Simulation summary

When gaseous GeOI (name: iodooxogermanium) is calculated with r2SCAN-D4//ωB97X-D3(BJ) (remark: not checked against measurements), the vertical ionization energy is 9.62 eV, the adiabatic ionization energy (the cation is rearranged) is 8.45 eV and the adiabatic electron affinity is 3.37 eV.
When a lattice vacancy (V(Si)) in Si (silicon) (charge -1, spin 1/2, about C2v symmetry, nucleus: Si with 4 Si at 2.36 to 2.37 Å, 6.12 Å from the atom with the most spin, mean of 2 alike) is calculated with r2SCAN on HSE06 geometries (remark: not the lowest state that a search found; the ground state is unsure), the net spin on the atom (in its Voronoi cell) is 0.014 electrons.
When an In atom (bonded to 5 O; 3.50 Å from the defect) at interstitial H (charge -1; as H on metal; nearest metals In at 1.8 Å, Ga at 2.8 Å, In at 3.1 Å, In at 3.1 Å and Zn at 3.2 Å) in InGaZnO₄ (amorphous, low density, 4.75 g/cm³) is calculated with DFT (r2SCAN) (remark: such values missed their lab check, which had only other elements; a learned potential made the glass; usually not the lowest form at this charge), the quadrupole coupling C_Q of ¹¹⁵In is 258 MHz and the field-gradient asymmetry η is 0.31.
When 3-hexyne adsorbed on amorphous Si2N2O with 1.7 NH2, 3.4 OH and 3.4 NH per nm² (intact molecule, surface coverage 0.85 nm^-2) is calculated with r2SCAN+rVV10 (remark: one small patch, and a learned potential made the glass; the surface is metastable, as it has a lower form), the shortest nonbonded distance from adsorbate C to surface H is 2.28 Å.
We ran rev-vdW-DF2//r2SCAN+rVV10 on the reaction La* + 3 F* + 3 SiI4(g) → La vacancy + LaI3(g) + 3 SiFI3(g) at a top La atom (originally bonded to 9 F) on LaF₃ (0001) surface (surface area of 1.33 nm² per cell) (remark: r2SCAN+rVV10 missed its lab check on which materials etch) and found that its overall reaction energy per atom removed is 4.35 eV.
When Al in place of one Ti atom 2.2 Å below the TiN(100) surface is calculated with rev-vdW-DF2 (remark: this method missed its lab check on pure metals), the substitution energy (Al taken from solid Al, Ti returned to solid Ti) is 1.74 eV and the segregation energy (from the like site 4.2 Å deep, negative if this site is favored) is 0.09 eV.
We ran HSE06 on r2SCAN geometries on an O atom (bonded to 1 In and 2 Ga; 3.54 Å from the defect) at an O vacancy holding one H (charge -1; as H on metal; the missing O was bonded to 3 In; nearest metals In at 1.4 Å, In at 2.1 Å, In at 2.3 Å, Zn at 2.9 Å and Zn at 3.3 Å) in amorphous InGaZnO_x (In/Ga/Zn molar ratio 4/2/3) (remark: such values missed their lab check; a learned potential made the glass; it may ionize in a larger cell; metals trap two of the electrons, and in HSE06 such forms are almost never as stable as charge +1) and found that its quadrupole coupling C_Q of ¹⁷O is 5.61 MHz.
When the gas-phase reaction MoOF4 + Si(OH)(OSiH3)3 → MoO(OH)F3 + SiF(OSiH3)3 (second reactant: a molecular model of a lone silanol; surface modeled: silica) is calculated with transition-state theory with Eckart tunneling on ωB97M-V//ωB97X-D3(BJ) (remark: not checked against measurements), the log10 of the reaction probability per collision (100 °C, high-pressure limit) is -9.2, the log10 of the reaction probability per collision (200 °C, high-pressure limit) is -8.9, the log10 of the reaction probability per collision (300 °C, high-pressure limit) is -8.6 and the log10 of the reaction probability per collision (400 °C, high-pressure limit) is -8.4.
When the first intermediate in the aqueous cleavage of the Si-O bond of SiF3-OPO(OH)2 (a cluster model of phosphosilicate glass) by HF (3 further explicit waters, etchant at 1 mol/L, associative path; at this point: adduct) is calculated with B3LYP-D4/C-PCM, the Si-O distance (bond to the leaving group) is 1.683 Å.
When the gas-phase dissociative electron attachment e⁻ + InMe2Et → InMe2⁻ + C2H5 is calculated with r2SCAN-D4//ωB97X-D3(BJ) (remark: not checked against measurements), the thermochemical threshold energy at 0 K is 0.99 eV.
When an O atom (bonded to 3 In; 2.73 Å from the defect) at an O vacancy holding one H (charge -1; as H on metal; the missing O was bonded to 2 In, 1 Ga and 1 Zn; nearest metals Ga at 1.9 Å, Zn at 1.9 Å, In at 2.1 Å, In at 2.3 Å and In at 3.7 Å) in amorphous InGaZnO_x (In/Ga/Zn molar ratio 3/1/2) is calculated with DFT (r2SCAN) (remark: not checked against measurements; a learned potential made the glass; metals trap two of the electrons, and in HSE06 such forms are almost never as stable as charge +1; without the cell's charged background, about 0.2 eV higher per unit of positive charge; with the core hole its sign may differ), the initial-state O 1s binding-energy shift (relative to its element's mean in the defect-free film) is -0.45 eV and the initial-state O 1s binding-energy shift (relative to the same atom without the defect) is 0.01 eV.
When BCl₂ on an otherwise clean Cu(111) surface (intact molecule, surface coverage 1.14 nm^-2) is calculated with vdW-DF2, the shortest bond from adsorbate B to surface Cu is 2.19 Å.
When the short-circuited Pd/PbTiO₃/Pd heterostructure (tetragonal P4mm film, all layers (001)-oriented) (17 cation planes thick, ending in TiO2, fcc Pd strained to fit the film, abrupt single-domain model) is calculated with r2SCAN+rVV10 (remark: not checked against measurements; carriers spilled into the film in r2SCAN+rVV10, so barriers and fields reflect a pinned band edge, not the interface), the out-of-plane zero-field polarization of the structure in the film's middle is 74.9 μC/cm² and the electric displacement field in the film's middle is 72.9 μC/cm².
When oxygen vacancy near the a-Al₂O₃/a-In₃GaZn₂O₈ interface (within non-crystalline In₃GaZn₂O₈, 0.6 Å from interface no. 2) is calculated with HISS (remark: one site in one model; a metastable level in HSE06; the glass itself may hold the carrier; the same calculation in HSE06 missed its lab check), the transition level above valence band of amorphous In3GaZn2O8 (+1/0) is 2.98 eV.
When gas-phase negative ion formation via e⁻ + MoCl₄Br → MoCl₄⁻ + Br is calculated with PBE0-D3(BJ)//ωB97X-D3(BJ) (remark: not checked against measurements), the thermochemical threshold energy at 0 K is -1.41 eV.
We ran ωB97M-V//PBE0-D3(BJ) on the gas-phase reaction WCp2H2 + HF → WCp2HF + H2 (remark: not checked against measurements; the barrier from the reactants' complex may be much higher) and found that its activation enthalpy at 298 K (one step, from separated reactants) is 168.5 kJ/mol, its Gibbs energy of activation at 298 K and 1 bar (one step, from separated reactants) is 206 kJ/mol, its Gibbs energy of activation at 500 K and 1 bar (one step, from separated reactants) is 233 kJ/mol and its Gibbs energy of activation at 700 K and 1 bar (one step, from separated reactants) is 259 kJ/mol.
We ran ωB97M-V//ωB97X-D3(BJ) on the gas-phase ion-pair formation e⁻ + NbO2Cl → NbO2⁺ + Cl⁻ + e⁻ (remark: not checked against measurements) and found that its thermochemical threshold energy at 0 K is 8.95 eV.
We ran scalar-relativistic r2SCAN on the boron–tin neutral-atom pair in isolation (lowest electronic state found, classical scattering, repulsive part of the potential, B projectile on a stationary Sn target, lab-frame energy) (remark: not checked against measurements) and found that its nuclear stopping cross section (at 109 eV) is 43.8 eV Å², its nuclear stopping cross section (at 327 eV) is 73.5 eV Å², its nuclear stopping cross section (at 1091 eV) is 114 eV Å² and its nuclear stopping cross section (at 3273 eV) is 145 eV Å².
When the aqueous oxidation of the Si-Si bond of SiH2-SiH2 in the ring SiH2(SiH2)3 (a cluster model of amorphous silicon) by peracetic acid (extra explicit H2O: 3, etchant: 1 mol/L, reaction type: multistep oxidation) is calculated with LC-ωPBE-D3(BJ)/SMD//B3LYP-D4 (remark: this method missed its lab check), the Gibbs energy of the reactant complex relative to the separated reactants (25 °C) is 25.0 kJ/mol, the Gibbs energy of the intermediate relative to the separated reactants (with the bond whole, 25 °C) is 87.7 kJ/mol, the Gibbs energy of the second transition state relative to the separated reactants (Si-O forms, Si-Si breaks, O-O breaks and 2 H transfers, 25 °C) is 110.7 kJ/mol and the Gibbs energy of the product complex relative to the separated reactants (25 °C) is -502.6 kJ/mol.
We ran DFT (r2SCAN) on interstitial hydrogen diffusion in TaN (tantalum nitride) (No. 189) (highest-lying saddle configuration for diffusion in 3D, hydrogen neighboured by 1 N, host nitrogen dislodged from lattice sites) (remark: rough, from a coarse k-mesh) and found that its relaxation volume is 4.8 Å³.
We ran PBE0-D3(BJ)//ωB97X-D3(BJ) on the process AsO(g) + e⁻ → As⁺(g) + O(g) + 2e⁻ (remark: not checked against measurements; an atom's spin-orbit lowering may be too small) and found that its thermochemical threshold energy at 0 K is 14.55 eV.
When CH₃O/C54-TiSi₂(131) (Si/Ti-terminated, axis convention a < b < c) is calculated with r2SCAN+rVV10//rev-vdW-DF2 (remark: the same calculation in rev-vdW-DF2 missed its lab check), the formation energy (against CH4(g), H2O(g) and H2(g)) is -0.57 eV.
We ran r2SCAN+rVV10 on the reaction SiH2(NEt2)2 → SiH(NEt2)2* + H* (SiH2(NEt2)2 = bis(diethylamino)silane) at a full inhibitor layer of aniline (bound by aniline → C6H6N* + ½ H2; 2.6 per nm²), less one molecule per cell, on Mo(110) (clean surface) (A = 1.54 nm² per cell) (remark: not checked against measurements) and found that its transition-state energy (relative to the separated reactants) is -2.79 eV, its activation barrier (from the adsorbed state) is 0.21 eV and its reaction energy (from the separated reactants to the adsorbed products) is -3.04 eV.
We ran r2SCAN on HSE06 geometries on the carbon-vacancy pair (C(O)–V(O)) in bixbyite indium(III) oxide (charge +1, spin 1/2, about C1 symmetry, nucleus: C with 4 In at 2.11 to 2.45 Å, part of the defect and with the most spin) (remark: this charge is never the stable one) and found that its net spin on the atom (in its Voronoi cell) is 0.729 electrons.